Calculated properties

With ωB97M-V//r²SCAN+rVV10, we obtain for the etch step (*O)Si(CH3)3 + H2O(g) → *OH + Si(CH3)3(OH)(g) (H2O breaking the last Si-O back bond) on α-cristobalite SiO2(101) with mixed OSiMe3/OH termination (2.4 and 2.4 nm⁻², respectively) (surface unit cell of 1.63 nm²) (remark: not checked against measurements) an adsorption energy before reaction (negative if bound) of -0.74 eV, a reaction energy (from the separated reactants to the separated products) of 0.23 eV, a reaction energy (from the separated reactants to the adsorbed products, before desorption) of -0.62 eV and a desorption energy of the gaseous product of 0.85 eV.